Simulation summary

| formula | case | method | remark | absolute IR intensity A per cell (E-field perpendicular to the surface) [km/mol] |
|---|---|---|---|---|
| SiO2(101) (α-cristobalite, 4.9 single silanols/nm²) | band of the Si-O stretch of OH bonded to Si (one mode per cell) at the reacting site after the step O-HfCl3* + H2S → O-HfCl2(SH)* + HCl (earlier: HfCl4 binds at O-H and loses Cl as HCl), 1.6 nm² cell | r²SCAN+rVV10 | not checked against measurements; the product may have lower forms | 53 |
| bare Ru(0001) surface | band of the antisymmetric Ti-Cl stretch of Cl bonded to Ru and Ti (one mode per cell) at the reacting site before the step TiCl2* → TiCl* + Cl* (earlier: TiCl4 dissociates at its bond to Cl, then the fragment gives Cl to the face), 1.0 nm² cell | PBEsol | not checked against measurements | 0.0 |